When Mg3RhGa2 in #71 is calculated with optB86b-vdW (remark: doubtful: it includes the strain energy of another functional's geometry), the formation energy per atom is -0.34 eV atom⁻¹.
When MgPd3Cu2 in #164 is calculated with HSEsol, the DOS near EF (about ±0.2 eV) is 0.157 states/eV per atom.
We ran HSE06 on ordered ZnS0.5Te0.5 in #156 and found that its lowest optical phonon frequency at Γ (imaginary shown as negative) is 37.13 1/cm.
When TiWNbC3 in P3m1 is calculated with r2SCAN, the D_calc is 9.448 g/cm^3, the average nearest-neighbor distance is 2.185 Å, the lattice parameter along the a axis is 3.102 Å, the c is 7.608 Å and the mean distance between the niobium site and the 6 closest atoms is 2.223 Å.